hcp Ru(11-20) with one adsorbed O atom per cell (80 Å² surface cell) was studied in LAK + Boltzmann transport (remark: the same calculation in r2SCAN missed its lab check), where its diffuseness 1 - p of electron scattering (share of drift momentum lost, 0 if specular) equals 0.735, its added resistivity times thickness per surface of a thick film (averaged over current directions) equals 5.64 μΩ cm nm, its added resistivity times thickness per surface of a thick film (current along [0001]) equals 3.00 μΩ cm nm, its added resistivity times thickness per surface of a thick film (current along [1-100]) equals 8.29 μΩ cm nm, its diffuse-scattering cross-section per defect equals 7.2 Å² and its rise in resistivity times thickness over the clean surface's, scaled to one defect per nm² equals 0.55 μΩ cm nm.